Computed values

According to transition-state theory on rev-vdW-DF2//r2SCAN+rVV10, bis(ethylcyclopentadienyl)ruthenium adsorbed on a full inhibitor layer of hexanethiol (bound by HexSH → C6H13S* + ½ H2; 6.1 per nm²) on bare copper(111) (10 Pa gas pressure, 1.48 nm² cell) (remark: not checked against measurements; with estimated vibrations) has a log10 θeq of the intact molecule at 250 °C, neglecting reactions of -11.6.
At the rev-vdW-DF2 level, cyclo[CH(SiH)CHCHCHCH] adsorbed on Si-terminated tetragonal MoSi2(112) (remark: this method missed its lab check; the surface itself rearranges) shows a formation energy (gas-phase references: SiH₄, CH₄, H₂) of 4.41 eV.
According to one-shot HSE06 on r2SCAN+rVV10 orbitals and geometries, a Pca2_1 HfO₂ (101) slab in vacuum (8 cation layers) (peroxide-type oxygen adsorption on both sides, 1 O per side per 36 Å² cell, polar c-axis) (remark: this method missed its lab check; it may have no barrier to the lower form; only metastable; the k-mesh can miss a band edge) has a bulk-referenced IP on the positive side of the polarization of 7.64 eV and an ionisation energy I from bulk Ev at the surface with negative bound charge of 9.80 eV.
At the r2SCAN-D4//ωB97X-D3(BJ) level, an intermediate of the gas-phase oxidative addition Ru(cod)(CO)2 + H2 → RuH2(cod)(CO)2 (singlet, with both the old and the new bonds; cod: 1,5-cyclooctadiene) (remark: not checked against measurements) shows an enthalpy at 298 K with respect to the infinitely separated reactants of -45.4 kJ/mol.
According to r2SCAN-D4//ωB97X-D3(BJ), the loss of NH₃ from HfF(NH₃) to give HfF in the gas phase (remark: not checked against measurements) has a BDE at 0 K of 0.99 eV.
According to PBEsol ΔSCF on r2SCAN+rVV10 geometries, an N atom (in C4H12N2Zr; bonded to 2 C and Zr; one of 2 alike) of the adsorbed product of the step O-H* + O-Zr(NMe2)3* → (O)2Zr(NMe2)2* + HNMe2 (earlier: Zr(NMe2)4 binds at O-H and loses NMe2 as HNMe2) on amorphous SiO2 with 4.1 OH per nm² (coverage 0.69 per nm²) (remark: its lab check passed, but had no case like this; one small patch, and a learned potential made the glass; the surface is metastable, as it has a lower form; the product may have lower forms) has a binding energy Eb of the nitrogen 1s level with respect to the vacuum level of the surface without adsorbates (calibrated to one measured line) of 403.59 eV.
According to DFT-LDA, a stack of α-In2Se3 (fourfold side down), α-In2Se3 (fourfold side down) and α-In2Se3 (fourfold side up) (bottom to top) in AbBcA CaAbC BaCcB stacking (site order: bottom to top, uppercase = anion) (remark: not checked against measurements; rough, as the gap is nearly or fully closed) has an interlayer distance between the facing atomic planes of layers 1 and 2 from the bottom of 2.911 angstrom and an interlayer distance between the facing atomic planes of layers 2 and 3 from the bottom of 2.758 angstrom.
According to rev-vdW-DF2//r2SCAN+rVV10, the reaction [C5H7O2]* + Mo(cht)(CO)3 → [C5H7O2]Mo(cht)(CO)2* + CO (Mo(cht)(CO)3 = tricarbonyl(cycloheptatriene)molybdenum) at a full inhibitor layer of acetylacetone (enol) (bound by Hacac + NH2* → C5H7O2* + NH3; 3.4 per nm²), less one molecule per cell, on a-Si₃N₄ with 4.3 NH₂/nm² and 4.3 NH/nm² (in-plane cell area 1.16 nm²) (remark: not checked against measurements; its edge-sharing tetrahedra may be unusually reactive; one patch of a glass that a learned potential made; the slab has a lower form) has an E(adsorbed products) − E(separated reactants) of 0.41 eV and a reaction energy between isolated reactants and isolated products of 0.55 eV.
At the ωB97M-V//ωB97X-D3(BJ) level, the gas-phase dissociative ionization e⁻ + SiMe2(NiPr2) → SiMe(NiPr2)⁺ + CH3 + 2 e⁻ (remark: not checked against measurements) shows a thermodynamic energy threshold E_thr at 0 K of 9.22 eV.
According to optB88-vdW//rev-vdW-DF2, Ru(cyclo[CCHCHCHCH])Cp adsorbed on Ru(10-11) (remark: the same calculation in rev-vdW-DF2 missed its lab check) has a formation energy E_f with respect to solid ruthenium and gaseous CH₄ and H₂ of 8.39 eV.
At the transition-state theory on r2SCAN+rVV10 level, methoxo(methyl)bis(methylcyclopentadienyl)hafnium adsorbed on a full inhibitor layer of 3-hexyne (bound by hexyne → C6H9* + ½ H2; 3.4 per nm²) on bare tungsten(110) (in-plane cell area 1.48 nm²) (remark: not checked against measurements; with estimated vibrations) shows an activation energy for molecular desorption from the Arrhenius equation at 250 °C of 0.63 eV, a log10 of the prefactor of molecular desorption in s⁻¹ at 250 °C of 18.8, a 150 °C rate constant for desorption as the intact molecule, as log10(k/s⁻¹) of 11.3 and a 250 °C rate constant for desorption as the intact molecule, as log10(k/s⁻¹) of 12.7.
According to transition-state theory on HSE06-D3(BJ)//r2SCAN+rVV10, the reaction Mo(C6H6)2 → Mo(C6H6)* + C6H6 at a full inhibitor layer of acetylacetone (enol) (bound by Hacac + OH* → C5H7O2* + H2O; 3.6 per nm²), less one molecule per cell, on a-Al₂O₃ (7.2 OH/nm²) (10 Pa gas pressure, 1.11 nm² cell) (remark: not checked against measurements; a lower path may exist; from a constrained structure, not a true saddle; one patch of a glass that a learned potential made; the constraint may raise the top; the slab has a lower form; the true top may be higher; with estimated vibrations) has a log10 of the forward rate constant from the adsorbed state (s⁻¹) at 250 °C of -11.7.